Within HSE, PbPdSe2O6 [C2/c] is found to have a theoretical density of 5.730 g/cm3, an average nearest-neighbor distance ⟨dNN⟩ of 1.823 Å, a unit-cell parameter a of 8.190 Å, a unit-cell edge length b of 5.186 Å, a lattice parameter c of 15.51 Å and a conventional unit-cell parameter β of 92.87 degrees.

Within PET-OMat-S (machine-learned potential), NaBaCdAs [P4/nmm] is found to have an elastic modulus C11 of 25.60 GPa, an elastic modulus C12 of 26.57 GPa, an elastic modulus C13 of 15.51 GPa, an elastic modulus C33 of 32.73 GPa and an elastic modulus C44 of 4.51 GPa.

Ba2MnO2SSeZn [P3m1, No. 156] was studied in GGA-PBEsol, where its hole conductivity effective mass (directional harmonic mean) equals 0.475 m_0 and its maximum spin magnetic moment on a single atom equals 4.199 μB.

In experiments on O2Si (amorphous), the electron mass is 0.5 m_e (film, tunnelling effective mass, thermally grown thin oxide, Fowler-Nordheim tunnelling). Within r²SCAN, low quartz (O2Si) (+4.5% shear strain between [0001] and [11-20]) is found to have an electron effective mass of 0.50 m_0.

Within HSE, La3RuSi [Pm-3m, No. 221] is found to have a calculated VBM–CBM gap of 0.0 eV.

Within OFR2, PtS8Sn2V [P2/m, No. 10] (-1.2% uniaxial strain along [100]) is found to have a net magnetization of 0.1 Bohr magnetons per atom.

Within PET-OMat-S (machine-learned potential), CdCu2GeS2Te2 [P1, No. 1] is found to have an atomic volume of 25 A^3/atom.

BiI6InNa2 [R3, No. 146] was studied in rSCAN (remark: doubtful: it includes the strain energy of another functional's geometry), where its formation energy per atom equals -1.0 eV atom⁻¹.

Within PET-OMAD-S (machine-learned potential), O9Si4Sn [C2, No. 5] (at 6 GPa) is found to have an atomic volume of 11 A^3/atom.

Within HSE06+BSE, BeF4K2 [I-42m, No. 121] is found to have an Eb (lowest direct exciton) of 2.137 eV, a first bright exciton energy EX of 6.641 eV, an absorption edge at α = 10 μm⁻¹ of 6.718 eV, a reflectance (589 nm) of 2.352 % and a real refractive index (589 nm) of 1.362.

Ag8Ge [I4/mmm, No. 139] (on the lattice of Pd8Ge) was studied in HSE12, where its calculated VBM–CBM gap equals 0.0 eV.

MoRu4Ti5 [P4/mmm, No. 123] was studied in r²SCAN+rVV10 (remark: doubtful: it includes the strain energy of another functional's geometry), where its formation energy per atom equals -0.7 eV atom⁻¹.

Zr2TiBi [Cmcm] was studied in SOGGA11 (remark: doubtful: it relaxed to a cell whose proportions differ from the given one's by over 8%), where its calculated VBM–CBM gap equals 0.0 eV.

CoFeNi4 [Pmmm, No. 47] was studied in SCAN+rVV10, where its density of states N(E) averaged over approximately EF ± 0.2 eV equals 0.699 states/eV per atom, its spin polarization near the Fermi level equals -60.78 % and its maximum spin magnetic moment on a single atom equals 2.955 μB.

Within SevenNet-l3i5 (machine-learned potential), AgCNSe [Pnnm] (-2.4% biaxial strain in the (010) plane) is found to have a total energy per atom referenced to zero strain of 1.773 meV per atom and a ⟨σ∥⟩ (tension positive) of -0.505 GPa.

Within MS-PBEl, Ta2CrWN2 [P21/m] is found to have a density of states N(E) averaged over approximately EF ± 0.4 eV of 0.298 states/eV per atom.